Computed values

Formula  Space group  Theory  E_f [eV atom⁻¹]
Ga2N3Ti5  R-3m, No. 166  r²SCAN  -1.44
Cu2Ga2O5  P-1  r²SCAN  -1.48